Calculated properties

PBEsol gives the band of the O-H stretch of OH bonded to Hf and Si (one mode per cell) at the reacting site before the step O-H* + O-Hf(OMe)3* → (O)2Hf(OMe)2* + MeOH (earlier: Hf(OMe)4 monomer binds at O-H and loses OMe as MeOH) on SiO2 (amorphous, surface OH: 4.1 nm⁻²) (A_cell = 1.5 nm²) (remark: one small patch, and a learned potential made the glass) an average length of the bonds undergoing the stretching vibration of 0.975 Å. r2SCAN+rVV10 gives the band of the O-H stretch of hydrogen-bonded OH bonded to Ga and Hf (one mode per cell) at the reacting site after the step O-H* + GaEt3 → O-GaEt2* + C2H6 on HfO2(-111) (monoclinic, hydroxylated, terminal OH 2.3/nm², bridging OH 2.3/nm²) (A_cell = 1.3 nm²) (remark: the product may have lower forms) an average length of the bonds undergoing the stretching vibration of 0.966 Å, an axial component of the bond's Cartesian interatomic force constant of 47.3 eV/Å² and a hydrogen-bonding distance r(H···O) of 2.13 Å. PBEsol predicts that the band of the antisymmetric Co-C stretch of CH bonded to two C and Co (2 modes per cell) at the reacting site after the step CoCp(CO)2 → Co(C5H5)(CO)* + CO* on bare iridium (111) substrate (A_cell = 1.0 nm²) (remark: the product may have lower forms) has an average length of the bonds undergoing the stretching vibration of 2.064 Å. r2SCAN+rVV10 predicts that the band of the Si-C stretch of CH3 bonded to Si (one mode per cell) at the reacting site after the step SiHMe3 → SiMe3* + H* on bare ruthenium (0001) substrate (A_cell = 1.0 nm²) (remark: the product may have lower forms) has an average length of the bonds undergoing the stretching vibration of 1.887 Å, an axial component of the bond's Cartesian interatomic force constant of 12.4 eV/Å² and a fraction of the band's vibrational character from the assigned motion of 75 %. PBEsol gives the band of the Si-N stretch of NH2 bonded to Si (mixed with the motion of the slab's own bonds; 7 modes per cell) at the reacting site before the step N-H* + MoCl5 → N-MoCl4* + HCl on β-Si3N4(0001) with 6.0 NH2 and 6.0 NH per nm² (1.5 nm² cell) an average length of the bonds undergoing the stretching vibration of 1.732 Å. rev-vdW-DF2 gives the band of the Si-H stretch of SiH bonded to Ge and two Si (one mode per cell) at the reacting site after the step SiHCl3(g) → SiCl3* + H* (at the two atoms of one dimer (bare Si and bare Ge)) on bare silicon (001) surface with a 2×1 reconstruction (A_cell = 2.4 nm²) (remark: the product may have lower forms) an average length of the bonds undergoing the stretching vibration of 1.504 Å.